First-principles data

Formula & Space group & Case & Method & Result & experiment \\
\hline
elemental bismuth-IV & Cmce, no. 64 & [001] axis strained uniaxially by +3% & DFT (r2SCAN) & calculated band-gap energy 0.00 eV & Bi (phase not stated): band gap = 0.8 eV (monolayer, planar honeycomb bonded to SiC(0001), topologically nontrivial gap) \\
VSn$_4$S$_{10}$ & P$\bar{3}$m1, no. 164 & cell parameters taken from VSn$_4$Se$_{10}$ & r2SCAN+D3(BJ) & net spin moment 0.07 μB/atom & - \\